Computed values

Ni2RhIr (space group Cm, #8) was studied in r2SCAN (remark: metallic, and in good metals electrons carry most of the heat), where its B/G equals 2.05, its longitudinal wave speed cL equals 5.30 km s⁻¹, its transverse elastic wave velocity vt equals 2.88 km s⁻¹, its average speed of sound equals 3.21 km s⁻¹, its θ_Debye equals 413 K and its glass limit of κ_lat equals 1.1 W/m·K.
Ti3PdPt2In2Al (space group Amm2, #38) was studied in r2SCAN (remark: metallic, and in good metals electrons carry most of the heat), where its B/G equals 2.27, its longitudinal wave speed cL equals 4.93 km s⁻¹, its transverse elastic wave velocity vt equals 2.60 km s⁻¹, its average speed of sound equals 2.90 km s⁻¹, its θ_Debye equals 337 K and its glass limit of κ_lat equals 0.86 W/m·K.
Within r2SCAN, Co3CrN4 (space group I-42m) (remark: metallic, and in good metals electrons carry most of the heat) is found to have a B/G of 3.18, a longitudinal wave speed cL of 6.36 km s⁻¹, a transverse elastic wave velocity vt of 2.99 km s⁻¹, an average speed of sound of 3.37 km s⁻¹, a θ_Debye of 466 K and a glass limit of κ_lat of 1.5 W/m·K.
Within r2SCAN, Sr4Cu (space group Pm-3m, #221) (remark: metallic, and in good metals electrons carry most of the heat) is found to have a B/G of 2.34, a longitudinal wave speed cL of 3.02 km s⁻¹, a transverse elastic wave velocity vt of 1.58 km s⁻¹, an average speed of sound of 1.76 km s⁻¹, a θ_Debye of 145 K and a glass limit of κ_lat of 0.26 W/m·K.
SrTb2S4 (space group Pnma) was studied in r2SCAN, where its B/G equals 1.85, its longitudinal wave speed cL equals 4.56 km s⁻¹, its transverse elastic wave velocity vt equals 2.56 km s⁻¹, its average speed of sound equals 2.85 km s⁻¹, its θ_Debye equals 290 K and its glass limit of κ_lat equals 0.63 W/m·K.
Within r2SCAN, CaZrCo4P4 (space group P4/mmm, #123) (remark: metallic, and in good metals electrons carry most of the heat) is found to have a B/G of 1.46, a longitudinal wave speed cL of 6.80 km s⁻¹, a transverse elastic wave velocity vt of 4.07 km s⁻¹, an average speed of sound of 4.51 km s⁻¹, a θ_Debye of 566 K and a glass limit of κ_lat of 1.5 W/m·K.
Within r2SCAN, CaYAg4 (space group Cmmm, #65) (remark: metallic, and in good metals electrons carry most of the heat) is found to have a B/G of 2.60, a longitudinal wave speed cL of 3.78 km s⁻¹, a transverse elastic wave velocity vt of 1.91 km s⁻¹, an average speed of sound of 2.14 km s⁻¹, a θ_Debye of 229 K and a glass limit of κ_lat of 0.55 W/m·K.
NaFeP2O6F2 (space group P21/c, #14) was studied in r2SCAN+U, where its B/G equals 1.95, its longitudinal wave speed cL equals 5.54 km s⁻¹, its transverse elastic wave velocity vt equals 3.06 km s⁻¹, its average speed of sound equals 3.41 km s⁻¹, its θ_Debye equals 439 K and its glass limit of κ_lat equals 1.2 W/m·K.
Ba3SnO5 (space group I4/mcm, #140) was studied in r2SCAN, where its B/G equals 1.91, its longitudinal wave speed cL equals 4.35 km s⁻¹, its transverse elastic wave velocity vt equals 2.41 km s⁻¹, its average speed of sound equals 2.69 km s⁻¹, its θ_Debye equals 303 K and its glass limit of κ_lat equals 0.73 W/m·K.
Ti2CuZn3 (space group Pmm2) was studied in r2SCAN (remark: metallic, and in good metals electrons carry most of the heat), where its B/G equals 1.65, its longitudinal wave speed cL equals 5.69 km s⁻¹, its transverse elastic wave velocity vt equals 3.29 km s⁻¹, its average speed of sound equals 3.66 km s⁻¹, its θ_Debye equals 446 K and its glass limit of κ_lat equals 1.1 W/m·K.
MgHg4Te5 (space group I-4m2, #119) was studied in r2SCAN+rVV10, where its B/G equals 3.19, its longitudinal wave speed cL equals 2.91 km s⁻¹, its transverse elastic wave velocity vt equals 1.37 km s⁻¹, its average speed of sound equals 1.54 km s⁻¹, its θ_Debye equals 141 K and its glass limit of κ_lat equals 0.30 W/m·K.
Within r2SCAN, Ba(NO3)Cl (space group Pnma, #62) is found to have a B/G of 2.26, a longitudinal wave speed cL of 3.83 km s⁻¹, a transverse elastic wave velocity vt of 2.02 km s⁻¹, an average speed of sound of 2.26 km s⁻¹, a θ_Debye of 264 K and a glass limit of κ_lat of 0.68 W/m·K.